1. Si$_{0.5}$Ge$_{0.5}$(100)-(2×1) with the dangling bond of every dimer atom saturated by one H, surface Si atom (bonded to H, Si and Ge, and to C of the adsorbate; level with the adsorbate-free surface's top heavy atom) beside reacted CF2 (inserted into a surface Ge-Si bond), coverage = 0.82/nm2: r²SCAN+rVV10 (remark: one random arrangement of the alloy; other products may be lower) bond length d(Si-H) 1.49 Å, bond distance R(Si–Si) 2.35 Å, bond length d(Si-Ge) 2.39 Å, surface–adsorbate Si–C bond length 1.94 Å
2. OH-terminated amorphous SiO$_{2}$ (4.1 OH nm⁻²), Si atom (in ClH2OSi; bonded to H, O and Cl, and to O of the surface) of the adsorbed product of the step O-SiHCl2* + H2O → O-SiHCl(OH)* + HCl (earlier: SiHCl3 binds at O-H and loses Cl as HCl), coverage = 0.69/nm2: r²SCAN+rVV10 (remark: one small patch, and a learned potential made the glass; the surface is metastable, as it has a lower form; the product may have lower forms) bond length d(Si-H) 1.46 Å, bond length d(Si-O) 1.61 Å, bond length d(Si-Cl) 2.07 Å, adsorbate–surface Si–O bond length 1.62 Å, z coordinate relative to the highest non-hydrogen atom of the slab without adsorbate 0.8 Å
3. Si(100)-(2×1) with every dimer capped by one OH and one H, the OH groups aligned on one side of the row, surface Si atom (bonded to H and 2 Si, and to Mo of the adsorbate; 1.5 Å below the adsorbate-free surface's top heavy atom) beside reacted MoO2Cl2 (inserted into a surface Si-Si bond), coverage = 0.85/nm2: r²SCAN+rVV10 (remark: other products may be lower) bond length d(Si-H) 1.49 Å, Si-Si bond length (min) 2.35 Å, length of the longest silicon–silicon bond 2.36 Å, surface–adsorbate Si–Mo bond length 2.59 Å
4. OH-terminated amorphous InGaZnO$_{4}$ (6.9 OH nm⁻²), Si atom (in Cl2HSi; bonded to H and 2 Cl, and to O of the surface) of reacted SiHCl3 (split into Cl2HSi (on O) and Cl (on Ga)), coverage = 0.86/nm2: r²SCAN+rVV10 (remark: one small patch, and a learned potential made the glass; the surface is metastable, as it has a lower form; other products may be lower) bond length d(Si-H) 1.46 Å, minimum Si–Cl bond length 2.05 Å, longest Si-Cl bond distance 2.08 Å, adsorbate–surface Si–O bond length 1.60 Å, z coordinate relative to the highest non-hydrogen atom of the slab without adsorbate 1.0 Å